Simulation summary

## sodium silver lead chloride Na2AgPbCl6 (R3, #146)
r²SCAN+rVV10 results
magnetization M: 0.00 μB per atom

## FeNi5 (C2/m)
r²SCAN results
magnetization M: 1.08 μB per atom